DFT results

Formula, System, Method, Remark, out-of-plane polar cation–anion displacement in cation layer 1 [Å], out-of-plane polar cation–anion displacement in cation layer 2 [Å], out-of-plane polar cation–anion displacement in cation layer 3 [Å], out-of-plane polar cation–anion displacement in cation layer 4 [Å], out-of-plane polar cation–anion displacement in cation layer 5 [Å], out-of-plane polar cation–anion displacement in cation layer 6 [Å]
short-circuited SrRuO3/PbTiO3/SrRuO3 (001) capacitor with a tetragonal P4mm film and RuO2-terminated electrodes, "17 cation planes thick, ending in PbO, at -3% biaxial strain, cubic perovskite SrRuO3 strained to fit the film, abrupt single-domain model, planes counted from the interface that the polarization points away from", r2SCAN+rVV10, not checked against measurements, 0.56, 0.44, 0.59, 0.44, 0.59, 0.44